First-principles data

crystal & symmetry & case & method & work function Φ [eV] \\
\hline
TaTiSi2 & Cmmm & (100) surface, 8.9 Å film & r2SCAN & 4.1 \\